DFT results

When orthorhombic RbBrO4 [Pnma] is calculated with r2SCAN, the me*[010] is 0.78 m0, the electron effective mass me* along the c direction is 0.83 m0 and the me*[100] is 0.93 m0.
We ran r2SCAN on monoclinic LiCa2PuS4 [P2/m] and found that its me*[010] is 6.2 m0 and its effective electron mass at 3° to the [101] direction is 29 m0.